## half-Heusler LiInSn (No. 216)
PW91 results
N(E) within ~0.4 eV of EF: 0.123 states/eV per atom

## Sc₂AlCu (No. 123)
DFT (PBEsol) results
N(E) within ~0.4 eV of EF: 0.817 states/eV per atom